Computed values

Formula	Space group	Theory	Result
La3BiS2	P-3m1	r2SCAN+rVV10	band centre from the Fermi level (filled shells, Bi 6p) -2.15 eV; electrons per atom (filled shells, S 3p) 4.5; band centre from the Fermi level (filled shells, S 3p) -4.61 eV
YRh$_{2}$Au	#123	r²SCAN	calculated band gap 0.00 eV
C13H19AlCl2N2	C2/c	r2SCAN+SOC	r2SCAN gap with the coupling 3.73 eV
Li6NBrCl2	C2/m	r²SCAN	energy of formation -1.34 eV/atom
ErMo(CN)8·4H2O	P4/nmm	r2SCAN+rVV10	net moment without 4f moments 0.00 μB per formula unit
Cu$_{2}$TiAl	#194	r²SCAN	mean interband ε2 from 800 to 2500 nm 23
ScAuZn	P-62m	r²SCAN	electrons per atom (filled shells, Sc 3d) 2.0; band centre from the Fermi level (filled shells, Sc 3d) -2.09 eV; electrons per atom (filled shells, Au 5d) 9.6; band centre from the Fermi level (filled shells, Au 5d) -5.30 eV; electrons per atom (filled shells, Zn 3d) 10; band centre from the Fermi level (filled shells, Zn 3d) -7.37 eV
alpha-BaZr(PO$_{4}$)$_{2}$	#12	r²SCAN	shear modulus 36.1 GPa; Young's modulus 90.6 GPa; Poisson ratio 0.25; density 3.85 g/cm³; hydrostatic bulk modulus 52.7 GPa; universal anisotropy index 1.1
Ti8Mo2Fe	C2/m	r²SCAN	volume 16.2 Å³/atom
MgCu$_{2}$Zn$_{6}$	#71	r²SCAN	field gradient Vzz (Mg) 0.59 ×10²¹ V/m²; field gradient's asymmetry (Mg) 0.17; quadrupole coupling size (Mg) 2.85 MHz; highest NQR line (Mg) 0.850 MHz; field gradient Vzz (Cu) -0.47 ×10²¹ V/m²; field gradient's asymmetry (Cu) 0.32
Ni4Rh	I4/m	r²SCAN	plasma frequency 5.34 eV; rms Fermi velocity 3.28 ×10⁵ m/s; resistivity times mean free path 7.03 ×10⁻¹⁶ Ω m²; lowest plasma frequency 5.32 eV; highest plasma frequency 5.35 eV; resistivity times mean free path along best axis 6.75 ×10⁻¹⁶ Ω m²
Hf$_{2}$Rh$_{5}$Au	#55	r²SCAN	volume 15.4 Å³/atom
Ni$_{9}$PdAl$_{2}$	#123	r²SCAN	states at the Fermi level 0.74 per eV per atom
Ba$_{3}$MgSn$_{2}$	#72	r2SCAN+SOC	valence spin splitting 0.00 meV; valence spin splitting coefficient α 0.00 eV Å; conduction spin splitting 0.00 meV; conduction spin splitting coefficient α 0.00 eV Å
Sr$_{3}$Ca$_{2}$Mg	#65	r²SCAN	interband ε2 (3 eV) 3.3; interband ε2 (5 eV) 1.7
LiCaAlH$_{6}$	#163	r²SCAN	mean Bader charge (Li) 0.87 e; mean Bader charge (Ca) 1.57 e; mean Bader charge (Al) 2.37 e; mean Bader charge (H) -0.80 e
Pt$_{8}$Cu$_{2}$In	#12	r²SCAN	unscreened plasma energy of free electrons 3.36 eV; least unscreened plasma energy over polarisations 3.19 eV; plasmonic quality −ε1/ε2 at 633 nm 0.53; sunlight absorbed by an opaque piece 31 %; daylight through a 10 nm film 17 %; width of hyperbolic range 0.00 eV
RbV2SbO8	C2/m	r²SCAN	r2SCAN gap without the coupling 3.19 eV
K2ScIO6	R-3m	r²SCAN	mean electron mass 2.30 m_e
Ba$_{6}$AsTe$_{2}$Br$_{3}$	#12	r2SCAN+rVV10	plasma frequency 2.99 eV; rms Fermi velocity 6.13 ×10⁵ m/s; resistivity times mean free path 34.5 ×10⁻¹⁶ Ω m²; lowest plasma frequency 2.81 eV; highest plasma frequency 3.11 eV; resistivity times mean free path along best axis 32.6 ×10⁻¹⁶ Ω m²
VCuGa$_{2}$	#123	r²SCAN	volume 13.5 Å³/atom
Rb3CmAt6	C2	r2SCAN+rVV10	electrons per atom (filled shells, At 6p) 5.5; band centre from the valence band top (filled shells, At 6p) -0.94 eV
CsUSe$_{2}$	#166	r2SCAN+rVV10	net moment 0.75 μB/atom
SrCaCu	C2/m	r²SCAN	plasma frequency 3.47 eV; rms Fermi velocity 4.63 ×10⁵ m/s; resistivity times mean free path 20.4 ×10⁻¹⁶ Ω m²; lowest plasma frequency 3.00 eV; highest plasma frequency 4.22 eV; resistivity times mean free path along best axis 14.8 ×10⁻¹⁶ Ω m²